r2SCAN+rVV10 run on open-framework silicon (Si24) finished: shear modulus = 52 GPa, Young's modulus = 129 GPa [experimental value: Si (Fd-3m): Young's modulus = 162 GPa; Si (diamond cubic, Fd-3m): shear modulus = 63.7 GPa (300 K, square root of c44(c11-c12)/2 from single-crystal constants)]
DFT-r2SCAN run on Mn3ScCr2O9 (P63cm) finished: magnetisation with spins free to turn = 0.00 T, lead of the lowest order, collinear or not, over parallel spins = 92 meV per magnetic atom
DFT-HSE06 run on LiBaBi (P63/mmc) finished: formation energy = -1.00 eV per atom
DFT-r2SCAN run on Ba2AlSbO6 (Fm-3m) finished: density = 6.81 g/cm³, cohesive energy = 5.43 eV/atom